Calculated properties

## cubic HfN (hafnium nitride) (Fm-3m), interstitial Cl diffusion, Cl replacing N at rest, the N atom kicked out, gas reference HCl and H2 at 1 bar each, dilute, no compounds formed
r2SCAN + harmonic transition-state theory results
remark: not checked against measurements; the small cell strains the interstitial, raising its energy; the small cell strains the saddle, raising its energy
log10 of the permeability in atoms/(m s) (100 °C): -123.1
log10 of the permeability in atoms/(m s) (400 °C): -60.7
log10 of the permeability in atoms/(m s) (800 °C): -31.6

## alpha-quartz silica, V_O-V_O pair, overall spin moment 0 μB when the defect charge is +2, 1 μB when it is +1
HSE06 hybrid DFT results
remark: one charge is never the lowest (negative U); an unsure charge correction; other motions may carry the capture; the carrier changes its orbital on the way; such barriers missed their lab check, and real ones can be far lower
Marcus capture barrier (electron capture at charge +2): 0.92 eV